magnesium aluminate spinel in Fd-3m, no. 227, Co_{i}
functional: r²SCAN
Bader charge on Co for defect charge state q = +4: 1.62 e
Bader charge on Co for defect charge state q = +3: 1.39 e
Bader charge on Co for defect charge state q = +2: 1.25 e
Bader charge on Co for defect charge state q = +1: 0.67 e
Bader charge on Co for defect charge state q = 0: -0.16 e
Bader charge on Co for defect charge state q = -1: -0.76 e